Calculated properties

non-crystalline In–Ga–Zn oxide with [In]:[Ga]:[Zn] = 1:3:2, Ga atom (with a share of the trapped electrons; neighbours O at 1.90, 1.91 and 1.95 Å; nearest metal Zn at 2.36 Å; 3.81 Å from the defect) at an O vacancy holding one H (charge -1; as H on metal; the missing O was bonded to 2 In, 1 Ga and 1 Zn; nearest metals Ga at 1.8 Å, In at 1.9 Å, Zn at 2.6 Å, In at 3.0 Å and Ga at 3.6 Å) / LAK ΔSCF on r2SCAN geometries (remark: not checked against measurements; a learned potential made the glass; it may ionize in a larger cell; metals trap two of the electrons, and in HSE06 such forms are almost never as stable as charge +1; without the cell's charged background, about 0.2 eV higher per unit of positive charge) / core-level Ga 2p binding-energy shift (relative to its element's mean in the defect-free film) -1.36 eV
gaseous InBr3(C2H4)⁻, doublet, anion of: tribromo(ethylene)indium / ωB97X-D3(BJ) / zero-point energy 1.439 eV
HF-dosed m-HfO2(-111), initially clean, at an uptake of 3.1 HF nm⁻², simulation cell with a 1.31 nm² cross-section parallel to the surface / r2SCAN+rVV10 (remark: a rebuilt layer, which a real surface needn't reach; from a provisional projection) / mean H-O ICOHP (added H bonded to 1 O) -9.26 eV / mean H-O bond order ICOBI (added H bonded to 1 O) 0.75
coincidence interface of Cu(111) with Ta-terminated WC-type TaN(0001), 4:3 supercell match, relative rotation 30°, with the strain (-0.6% and -0.6%) applied to TaN / r2SCAN (remark: not checked against measurements; an idealized interface) / work of cleaving inside the Cu, leaving its interfacial layer attached 3.10 J/m²
alpha-aluminum oxide, iron in an interstitial position, charge +3, spin 1/2, about Ci symmetry, nucleus: Al with 6 O at 1.80 to 2.10 Å, 2.85 Å from the atom with the most spin, mean of 2 alike, the higher in isotropic coupling's size of 2 such / DD-PBE0 on HSE06 geometries / quadrupole coupling eQVzz/h of ²⁷Al -3.08 MHz / net spin on the atom (in its Voronoi cell) 0.002 electrons
wurtzite gallium nitride in P6_3mc, #186, molybdenum in an interstitial position, total spin moment of 3 μB in the +3 charge state and 2 μB in the +2 charge state / HISS (remark: such values missed their lab check) / relaxation energy (charge +3, from the geometry of charge +2) 0.78 eV / Huang Rhys factor (charge +3, from the geometry of charge +2) 22 / effective phonon energy (charge +3, along the +3/+2 configuration coordinate) 31 meV / relaxation energy (charge +2, from the geometry of charge +3) 0.76 eV / Huang Rhys factor (charge +2, from the geometry of charge +3) 22 / effective phonon energy (charge +2, along the +3/+2 configuration coordinate) 31 meV
W(110) (clean surface), reaction MoCl5 → MoCl4* + Cl* at a full inhibitor layer of trimethylamine (bound by NMe3 → C3H8N* + ½ H2; 3.4 per nm²), 1.48 nm² periodic slab, gas held at 10 Pa / transition-state theory on rev-vdW-DF2//r2SCAN+rVV10 (remark: not checked against measurements; the product can fall back, so it assumes a further step that takes 1 s; with estimated vibrations) / log10 of the net rate per site in s⁻¹, ignoring competing reactions (250 °C) -3.1 / log10 of the net rate per site in s⁻¹, ignoring competing reactions (400 °C) -2.2 / log10 of the net rate per site in s⁻¹, ignoring competing reactions (550 °C) -1.6
Mo(110) (clean surface), reaction Ru(tmm)(CO)3 → Ru(tmm)(CO)2* + CO* (Ru(tmm)(CO)3 = tricarbonyl(trimethylenemethane)ruthenium) at a full inhibitor layer of aniline (bound by aniline → C6H6N* + ½ H2; 2.6 per nm²), 1.54 nm² periodic slab, gas held at 10 Pa / transition-state theory on rev-vdW-DF2//r2SCAN+rVV10 (remark: not checked against measurements; from a constrained structure, not a true saddle; the inhibitors move aside, over an unknown barrier; the product can fall back, so it assumes a further step that takes 1 s; the top may be a constrained point on the way into the layer; with estimated vibrations) / log10 of the net rate per site in s⁻¹, ignoring competing reactions (150 °C) -14.2 / log10 of the net rate per site in s⁻¹, ignoring competing reactions (250 °C) -14.4 / log10 of the net rate per site in s⁻¹, ignoring competing reactions (350 °C) -14.6